First-principles data

At the r2SCAN level, La₂₃Mg₄Rh₇ (No. 186) shows a N(E_F) of 1.02 per eV per atom. At the r²SCAN+U level, Ba3Fe2TcO9 (P-3m1) shows a N(E_F) of 0.29 per eV per atom. At the r2SCAN level, CoFeRhS₄ (No. 91) shows a N(E_F) of 0.11 per eV per atom. At the r2SCAN level, ZrTi2Ni2Pd2As4 (Pm) shows a N(E_F) of 0.15 per eV per atom. At the r2SCAN level, YTi₃Fe₈ (No. 160) shows a N(E_F) of 0.57 per eV per atom. According to r2SCAN, Hf₃Al₇ (No. 12) has a N(E_F) of 0.37 per eV per atom. According to r2SCAN, AgZn₁₅ (No. 187) has a N(E_F) of 0.17 per eV per atom. At the r2SCAN level, Sr₂Pd₄Ge₃Bi (No. 115) shows a N(E_F) of 0.45 per eV per atom.